Computed values

HSE06 hybrid DFT run on C3H9AsN6O4 (P-1), (010) surface, ending in H over N, from the bulk band edges finished: electron affinity = 1.0 eV
r2SCAN+rVV10 run on Ge4SeS3 (P-1), (-112) surface, ending in 2 S over Se, from the bulk band edges finished: electron affinity = 4.2 eV
HSE06 hybrid DFT run on monoclinic TiGe2O6 (11-1) surface (C2/c), terminated by O over Ge, from the bulk band edges finished: electron affinity = 4.3 eV
HSE06 hybrid DFT run on Cd2TeSe (R3m), (01-18) surface, ending in Cd2TeSe over Cd2TeSe, from the bulk band edges finished: electron affinity = 4.7 eV
HSE06 hybrid DFT run on orthorhombic Bi2O6Se (011) surface (Ccce), terminated by O over Bi, from the bulk band edges finished: electron affinity = 3.7 eV
HSE06 hybrid DFT run on orthorhombic silver copper sulfide (001) surface (Pnma), terminated by S over Ag, from the bulk band edges finished: electron affinity = 4.7 eV
HSE06 hybrid DFT run on KBaAsO4 (Pnma), (100) surface, ending in Ba (out of BaO) over O (out of BaO), K, O, 2 O, As, As, 2 O, O, K, BaO, BaO and K, from the bulk band edges finished: electron affinity = -0.5 eV
r2SCAN meta-GGA run on monoclinic In2Cu2Se3S (20-1) surface (C2), terminated by Cu over S, from the bulk band edges finished: electron affinity = 5.0 eV
HSE06 hybrid DFT run on VF5 (Pnma), (001) surface, ending in half a plane of F over F, from the bulk band edges finished: electron affinity = 7.2 eV
r2SCAN meta-GGA run on tetragonal RuSrO4 (112) surface (I41/a), terminated by O over O, from the bulk band edges finished: electron affinity = 4.6 eV
HSE06 hybrid DFT run on monoclinic GaIn7O12 (110) surface (C2/c), terminated by InO2 over In2O2, from the bulk band edges finished: electron affinity = 4.2 eV
HSE06 hybrid DFT run on tetragonal Zn2CdMgTe4 (110) surface (I-42m), terminated by Zn2Te2 over MgCdTe2, from the bulk band edges finished: electron affinity = 3.7 eV
HSE06 hybrid DFT run on Cu2MnGeS4 (Pmn21), (110) surface, ending in MnS over CuS, from the bulk band edges finished: electron affinity = 3.6 eV
r2SCAN meta-GGA run on ZnAu2F8 (P21/c), (001) surface, ending in F over F and Au, from the bulk band edges finished: electron affinity = 7.0 eV
r2SCAN meta-GGA run on R-niobium pentoxide (100) surface, terminated by O over NbO, from the bulk band edges finished: electron affinity = 4.5 eV [experimental value: Nb2O5 (phase not stated): electron affinity 4.25 eV (from conduction band minimum versus vacuum)]
HSE06 hybrid DFT run on trigonal CrYSeO6 (10-12) surface (P-31c), terminated by O over 2 O, O, CrSe and 2 O, from the bulk band edges finished: electron affinity = 3.8 eV
HSE06 hybrid DFT run on monoclinic MnF5 (011) surface (P21), terminated by F over F and F, from the bulk band edges (remark: The electron affinity lies outside the usual range, so it may be wrong) finished: electron affinity = 9.2 eV
HSE06 hybrid DFT run on rhombohedral Zr3Tl2OF12 (01-12) surface (R-3m), terminated by 2 F over Zr, F, TlF2 and 3 F, from the bulk band edges finished: electron affinity = 3.0 eV
HSE06 hybrid DFT run on SiTe (Cmc21), (010) surface, ending in Te over Si, from the bulk band edges finished: electron affinity = 3.9 eV
HSE06 hybrid DFT run on orthorhombic CuBSeS (110) surface (I212121), terminated by S over CuB, from the bulk band edges finished: electron affinity = 3.1 eV
r2SCAN+U run on La3VO6 (Cmc21), (221) surface, ending in 2 O over O and LaVO2, from the bulk band edges finished: electron affinity = 1.7 eV
HSE06 hybrid DFT run on Ba2InNbO6 (Fm-3m), (100) surface, ending in O over 2 Ba, from the bulk band edges finished: electron affinity = -0.2 eV
HSE06 hybrid DFT run on orthorhombic ZrLa2S5 (100) surface (Pnma), terminated by ZrS over 2 S, from the bulk band edges finished: electron affinity = 4.0 eV
HSE06 hybrid DFT run on rhombohedral SrBaSeS (10-14) surface (R3m), terminated by SrBaSeS over SrBaSeS, from the bulk band edges finished: electron affinity = 2.0 eV
r2SCAN meta-GGA run on orthorhombic BaNO3Cl (100) surface (Pnma), terminated by Ba over O, from the bulk band edges finished: electron affinity = 4.0 eV
HSE06 hybrid DFT run on alpha-niobium dioxide (100) surface (I41/a), terminated by O over O and Nb, from the bulk band edges finished: electron affinity = 3.5 eV
r2SCAN meta-GGA run on Sr2NbO3N (Cmcm), (001) surface, ending in half a plane of ON over Sr2NbO2, from the bulk band edges finished: electron affinity = 4.0 eV
HSE06 hybrid DFT run on BaCuSi2P3 (P21/m), (10-2) surface, ending in BaCu over Si2P, from the bulk band edges finished: electron affinity = 3.0 eV
r2SCAN+U run on InV2O6 (C2), (010) surface, ending in V over 2 O, from the bulk band edges finished: electron affinity = 7.0 eV
HSE06 hybrid DFT run on orthorhombic strontium pyrotantalate (010) surface (Cmcm), terminated by Sr over 2 O, from the bulk band edges finished: electron affinity = 3.0 eV
r2SCAN meta-GGA run on tetragonal Ta2La2SrN6 (001) surface (I4/mmm), terminated by half a plane of Sr over 2 N, from the bulk band edges (remark: The ionisation energy lies outside the usual range, so it may be wrong) finished: electron affinity = 0.9 eV
r2SCAN meta-GGA run on monoclinic Ba2CuB2O6 (001) surface (C2/m), terminated by Ba over 2 O, from the bulk band edges finished: electron affinity = 2.0 eV